Simulation summary

SrRh<sub>5</sub>P<sub>2</sub> (Immm)
functional: PBEsol
ΔH<sub>f</sub>: -0.7 eV/atom

Al6PAs5 (R3)
functional: HSE06
ΔH<sub>f</sub>: -0.6 eV/atom

Mg<sub>3</sub>In<sub>2</sub>Ga (Cmmm)
functional: SevenNet-l3i5 (machine-learned potential)
ΔH<sub>f</sub>: -0.1 eV/atom

ScCu<sub>4</sub>P<sub>2</sub> (R-3m)
functional: r2SCAN+rVV10
ΔH<sub>f</sub>: -0.5 eV/atom

NbRu<sub>5</sub>Si<sub>4</sub> (P4/mmm)
functional: r2SCAN+rVV10
remark: doubtful: it includes the strain energy of another functional's geometry
ΔH<sub>f</sub>: -0.6 eV/atom

Zr6N6Te2S (P-31m)
functional: r2SCAN+SOC
ΔH<sub>f</sub>: -1.7 eV/atom

Ba4AuPSeS (Pm)
functional: PET-OMAD-S (machine-learned potential)
ΔH<sub>f</sub>: -1.4 eV/atom

Ru<sub>2</sub>TaVO<sub>8</sub> (Imm2)
functional: r²SCAN
ΔH<sub>f</sub>: -2.0 eV/atom

Sr<sub>4</sub>Au<sub>4</sub>BiSb (P4/m)
functional: PET-MAD-S 1.6 (machine-learned potential)
ΔH<sub>f</sub>: -0.8 eV/atom

Hf2TaZr3GaBi2 (Amm2)
functional: r²SCAN
ΔH<sub>f</sub>: -0.4 eV/atom

Au3Sn2Bi2 (C2/m)
functional: PBEsol
ΔH<sub>f</sub>: -0.1 eV/atom

Mg<sub>4</sub>ZnGa (P4/mmm)
functional: PBEsol
ΔH<sub>f</sub>: -0.1 eV/atom

Sc<sub>2</sub>CuS (Cmcm)
functional: HSE06
remark: doubtful: it includes the strain energy of another functional's geometry
ΔH<sub>f</sub>: -1.2 eV/atom

MgYCu<sub>2</sub> (Fm-3m)
functional: r2SCAN+D3(BJ)+SOC
ΔH<sub>f</sub>: -0.2 eV/atom

Mg<sub>2</sub>RuH<sub>6</sub> (Fm-3m)
functional: HSE06
ΔH<sub>f</sub>: -0.4 eV/atom

MoRuGe2 (P21)
functional: PET-OMAD-S (machine-learned potential)
ΔH<sub>f</sub>: -0.3 eV/atom

sodium zinc arsenate (NaZnAsO<sub>4</sub>) (I-4)
functional: mBEEF
remark: doubtful: it includes the strain energy of another functional's geometry
ΔH<sub>f</sub>: -1.7 eV/atom

LaBiIn<sub>2</sub>O<sub>6</sub> (Pmn2<sub>1</sub>)
functional: LDA
ΔH<sub>f</sub>: -2.1 eV/atom

MgFeAlO4 (Imma)
functional: optPBE-vdW
remark: not the ground state
ΔH<sub>f</sub>: -2.5 eV/atom

Ba<sub>4</sub>Sn<sub>3</sub>SiGe<sub>4</sub> (P1)
functional: r²SCAN
ΔH<sub>f</sub>: -0.6 eV/atom

PtNi<sub>2</sub>Cu<sub>3</sub>Al<sub>6</sub> (I4mm)
functional: BEEF-vdW
remark: doubtful: it includes the strain energy of another functional's geometry
ΔH<sub>f</sub>: -0.5 eV/atom

Y4SiAs2Se (I-4m2)
functional: LDA
remark: doubtful: it includes the strain energy of another functional's geometry
ΔH<sub>f</sub>: -1.5 eV/atom

AgInS2 (Pmn21)
functional: PBEsol
ΔH<sub>f</sub>: -0.4 eV/atom

MoRu<sub>3</sub>Al<sub>2</sub> (P4/mmm)
functional: MACE-MPA-0 (machine-learned potential)
ΔH<sub>f</sub>: -0.5 eV/atom